Computed values

gaseous In(thd)3, thd: 2,2,6,6-tetramethyl-3,5-heptanedionato; PBE0-D3(BJ); shortest center-to-ligand In-O distance: 2.123 Å; maximum centre–ligand In–O bond distance: 2.144 Å; intrinsic atomic orbital charge on the central In: 1.35 e; q(In) of the central atom from Bader analysis: 2.09 e
gaseous In(OH)2⁻, singlet, anion of: dihydroxoindium; ωB97X-D3(BJ); distance from the In centre to the nearest ligand O atom: 2.099 Å; largest In–O separation between centre and ligand: 2.131 Å; angle between two In–O bonds: 90 °
gaseous In(OAc)⁻, doublet, anion of: (acetato)indium; ωB97X-D3(BJ); distance from the In centre to the nearest ligand O atom: 2.516 Å; largest In–O separation between centre and ligand: 2.529 Å; angle between two In–O bonds: 52 °
gaseous In(acac)3⁺, doublet, cation of: tris(acetylacetonato)indium; ωB97X-D3(BJ); distance from the In centre to the nearest ligand O atom: 2.069 Å; largest In–O separation between centre and ligand: 2.279 Å; smallest ∠(O–In–O): 78 °; largest O–In–O bond angle: 167 °